First-principles data

formula & space group & functional & enthalpy of formation [eV/atom] \\
\hline
BaMg2Ge2 & I4/mmm & DFT (LDA) & -0.53 \\
ordered Si$_{0.5}$Ge$_{0.5}$S$_2$ & C2 & DFT-PBEsol & -0.51 \\
CsMnRuO6 & P-31m & DFT-r2SCAN & -1.35 \\
CdMnSe$_2$ & Cm & DFT-r2SCAN & -0.84 \\